Within rev-vdW-DF2, Co/Si-terminated CoSi(100) with adsorbed Co(CO)2(NO) (remark: some starts fell apart, so it may be short-lived) is found to have a d(Co_ads–Si_surf), shortest of 2.33 Å, a shortest bond from adsorbate Co to surface Co of 2.56 Å, a d(C_ads–Co_surf), shortest of 1.92 Å, a d(N_ads–Co_surf), shortest of 1.81 Å, a r_max(Co–C), adsorbate-internal bonds of 1.91 Å and a r_max(C–O), adsorbate-internal bonds of 1.18 Å.
Within rev-vdW-DF2, CoCp(CO)2 adsorbed on Co/Si-terminated CoSi2(110) is found to have a d(Co_ads–Si_surf), shortest of 2.23 Å, a shortest bond from adsorbate Co to surface Co of 2.49 Å, a d(C_ads–Si_surf), shortest of 1.99 Å, a d(C_ads–Co_surf), shortest of 2.01 Å, a r_max(Co–C), adsorbate-internal bonds of 2.23 Å and a largest C-C bond length inside the adsorbate of 1.52 Å.